Calculated properties

compound  space group  case  method  remark  result
removal of one sulfur atom from an isolated MoSF molecule to leave MoF  -  -  r2SCAN-D4//ωB97X-D3(BJ)  not checked against measurements  energy required to break the bond at T = 0 K 4.67 eV
W adatom on free-standing 1H-MoTe2 monolayer with a Mo monovacancy  -  where it lands, in a periodic sheet of 62 atoms  HSE06+rVV10 on r2SCAN+rVV10 geometries  -  highest occupied level relative to vacuum on the atom side -4.95 eV; LUMO level, with the atom-side vacuum level as zero -4.14 eV
cadmium(II) telluride  No. 216  anti-phase boundary on the (110) plane, after sliding sideways from the ideal structure  HSE06 on r2SCAN geometries  not checked against measurements  fault energy per unit area 1001 mJ/m²
CCCHCO* on Si-terminated CoSi2(111)  -  -  r2SCAN+rVV10//rev-vdW-DF2  the same calculation in rev-vdW-DF2 missed its lab check  E_f [CH4(g)/H2O(g)/H2(g) reference] 7.19 eV
the gas-phase dissociative electron attachment e⁻ + RuO3F2 → RuO3F⁻ + F  -  -  PBE0-D3(BJ)//ωB97X-D3(BJ)  not checked against measurements  thermochemical threshold at 0 K -1.84 eV
CrB-type HfAl  -  -  RPBE//rev-vdW-DF2  not checked against measurements  ΔGf(200 °C), harmonic approximation -0.379 eV/atom; ΔGf(300 °C), harmonic approximation -0.374 eV/atom; ΔGf(400 °C), harmonic approximation -0.370 eV/atom
perovskite BaTiO3  -  (110) film at -2% biaxial strain, space group Amm2, pseudocubic axes a ≤ b  r2SCAN+rVV10  not checked against measurements  unit-cell dimension a 3.992 Å; unit-cell edge length b 3.992 Å; c-axis lattice constant 3.926 Å; Vf.u. 62.53 Å3; mean interoctahedral B–X–B bond angle 173.2 degrees; maximum absolute deviation of the lattice angles α, β, γ from 90° 1.9 degrees
gas-phase reaction Fe(NO)⁺ → Fe + NO⁺  -  -  ωB97M-V//ωB97X-D3(BJ)  not checked against measurements; spin-contaminated  dissociation energy at 0 K 3.07 eV
reaction WHCl5(g) + e⁻ → WCl5⁻(g) + H(g)  -  -  ωB97M-V//ωB97X-D3(BJ)  not checked against measurements; far from the other functionals  thermochemical threshold at 0 K -2.34 eV
diamond cubic elemental silicon  No. 227  Te–vacancy pair (VSi–TeSi), net spin 1 μB at charge -1 and 0 μB at charge -2  HISS  it has rearranged away from the named sites; one vibration describes it poorly; the carrier changes its orbital on the way; such barriers missed their lab check, and real ones can be far lower  classical electron-capture energy barrier from the crossing of the configuration-coordinate curves, initial charge -1 0.09 eV; Marcus electron-capture barrier, q = -1 0.07 eV; activation barrier for capture of a hole at charge -2, Marcus model 0.84 eV
gas-phase DEA reaction FeF(CO)3 + e⁻ → Fe(CO)3 + F⁻  -  -  r2SCAN-D4//ωB97X-D3(BJ)  not checked against measurements; a ground state's spin is unsure  thermochemical threshold at 0 K 0.90 eV
gaseous IrCl(NH2)  -  name: amidochloroiridium  CCSD(T)//ωB97X-D3(BJ)  not checked against measurements  anion vertical detachment energy 2.49 eV
pristine (0001) facet of α-phase Al2O3  -  surface O atom (bonded to 5 Al; 2.2 Å below the adsorbate-free surface's top heavy atom; one of 3 alike) beside intact adsorbed hexafluorobutadiene, coverage 0.73 per nm²  r2SCAN ΔSCF on r2SCAN+rVV10 geometries  its lab check passed, but had no case like this  O 1s core-electron binding energy (CEBE) from the adsorbate-free substrate's vacuum level on a scale anchored to one measured line 535.82 eV; binding energy offset of the oxygen 1s photoemission peak from the substrate's own peak 0.48 eV; initial-state contribution to the O 1s core-level shift relative to the substrate peak 0.53 eV; final-state contribution to the O 1s core-level shift relative to the substrate peak -0.05 eV
amorphous In-Ga-Zn oxide (In:Ga:Zn = 3:1:1)  -  O atom (bonded to 3 In and 1 Ga; 2.98 Å from the defect) at an O vacancy holding one H (charge -1; as H on metal; the missing O was bonded to 2 In and 1 Ga; nearest metals Ga at 1.9 Å, In at 2.2 Å, In at 2.5 Å, In at 3.5 Å and In at 3.7 Å)  DFT-r2SCAN  such values missed their lab check; a learned potential made the glass; it may ionize in a larger cell; metals trap two of the electrons, and in HSE06 such forms are almost never as stable as charge +1  C_Q (e²qQ/h) of ¹⁷O -2.96 MHz; electric-field-gradient (EFG) asymmetry η 0.58
OH⁻-induced Si–Si cleavage of SiF3-SiH3 in water (cluster model for Si)  -  3 further explicit waters, etchant at 1 mol/L, an alternative to the lowest path found, associative path  r2SCAN-D4/SMD//B3LYP-D4  this method missed its lab check; rough, as a constrained structure stands in for a saddle  effective activation Gibbs energy at 25 °C (maximum rise above the lowest preceding minimum, reactants included) 75.4 kJ mol⁻¹
gas-phase reaction LaMe3 + NH3 → LaMe2(NH2) + CH4  -  -  CCSD(T)//PBE0-D3(BJ)  not checked against measurements  enthalpy change of the reaction at 298 K -119.6 kJ mol⁻¹